DFT results

DFT (PBEsol) run on silicon substituting for aluminum at the Σ9 (221)[1-10] symmetric tilt grain boundary in CsCl-type NiAl, 1 solute atom per 0.74 nm² (remark: not checked against measurements; the cut leaves faces that lie above the crystal's plain ones) finished: Rice-Wang change in work of separation per solute atom, solute at its most stable site on either fracture surface (negative if embrittling) = -0.17 eV
hybrid DFT (HSE06) run on O-site Cl dopant in amorphous InGaZnO (In/Ga/Zn = 10/1/1), relative to half a molecule each of Cl₂ and O₂, electron chemical potential at the CBM, O site with original nearest neighbours Ga at 1.86, 1.87 Å and Zn at 1.97 Å (remark: a learned potential made the glass; not checked against measurements; one site in one model; includes a lasting rearrangement of the glass) finished: energy of formation for charge state +1 = 0.93 eV
TASK on r²SCAN geometries run on Hf-doped β-Ga₂O₃ (C2/m, 1.67% of Ga sites substituted, 6.3×10²⁰ cm⁻³), periodic neutral impurity centers, 6 O in the first coordination shell, pristine r2SCAN lattice vectors, non-SOC calculation (remark: the same calculation in HSE06 missed its lab check) finished: EF − E_VBM = 4.853 eV, absorption-edge blueshift = 0.801 eV, m*e,opt = 0.410 m_0, unscreened plasma frequency = 1.46 eV
r²SCAN+rVV10 run on freestanding (010)-oriented HfO₂ thin film 6 cation layers thick, cut from the ferroelectric orthorhombic Pca2_1 phase, bulk P along [001], NH-substituted surfaces (2 O replaced per 26 Å² on each) (remark: the same calculation in HSE06 missed its lab check; sensitive to the arrangement of H; the k-mesh can miss a band edge) finished: mean bulk-based ionization potential (IP) of the top and bottom surfaces = 5.97 eV
RPBE run on [111] asymmetric tilt GB, 38.2°, (0 1 -1)/(-5 8 -3), in fcc Rh (remark: not checked against measurements) finished: grain boundary energy per unit area = 1.42 J/m^2
harmonic transition-state theory on r²SCAN+rVV10//rev-vdW-DF2 run on CH₂* → CH* + H* on Ir(111) precovered with 3.9 C/nm², surface cell area 1.03 nm² (remark: the same calculation in rev-vdW-DF2 missed its lab check on clean surfaces' barriers; the layer rearranges into a lower form than its reference; the search may have missed a lower arrangement of the layer) finished: log10(k_rev/s⁻¹) at 300 °C, per site at unit coverages = 7.8
ωB97M-V//ωB97X-D3(BJ) run on gaseous WOS⁻, anion of: oxosulfidotungsten finished: spin multiplicity of the lowest electronic state = 4
HSE06 on r²SCAN+rVV10 geometries run on unsupported (112) nanosheet comprising 8 cationic layers of t-ZrO₂ (P42/nmc), both surfaces with 1 × (2 F in place of one O) per 37 Å² cell each, indexed to a 3.6 Å × 3.6 Å × 5.2 Å cell (remark: not checked against measurements; it may have no barrier to the lower form; only metastable) finished: surface energy γ (mean of both faces, relative to the crystal and free HF and H2O at 0 K) = 0.22 J/m^2, E − E_ref (ref.: bulk monoclinic P21/c with isolated HF and H₂O at 0 K) = 159.7 meV per cation, E(products) − E(reactants) per O replaced by 2 F when the clean slab reacts with HF and liberates H₂O = -3.184 eV, magnitude of the vacuum-level step across the film = 0.01 eV, Δ(E_vac − E_VBM) relative to the bare film (bulk VBM, mean of the two faces) = 2.70 eV
scalar-relativistic ωB97M-V run on two-atom system of uncharged P and Fe in free space, lowest-energy state found, zero impact parameter, as a function of c.m. collision energy (remark: not checked against measurements) finished: minimum internuclear distance at a collision energy of 1000 eV = 0.4599 angstrom, minimum internuclear distance at a collision energy of 3000 eV = 0.3047 angstrom
rev-vdW-DF2//r²SCAN+rVV10 run on (2×1)-O/W(110) with 1/2 ML of O at 3-fold sites, reaction H2 → H* + H* (with one H going to the surface's O), 1.13 nm² supercell (remark: not checked against measurements) finished: E(adsorbed products) − E(separated reactants) = -0.04 eV
r²SCAN with semicore states run on amorphous In-Ga-Zn-O (In:Ga:Zn = 4:1:1), In atom (bonded to 5 O at 2.07 to 2.27 Å), pristine structure from quench run 1 (remark: such values missed their lab check, which had only other elements; a learned potential made the glass) finished: ¹¹⁵In quadrupole coupling C_Q (eQV_zz/h) = 254 MHz
PBEsol on r²SCAN geometries run on W_i in amorphous Ti₄₂C₁₇N₄₁, seeded in the largest open-volume sites and relaxed, site-averaged (remark: not checked against measurements; a learned potential made the glass; the glass settled further at some sites) finished: solution energy with bulk tungsten as the reference state = 0.44 eV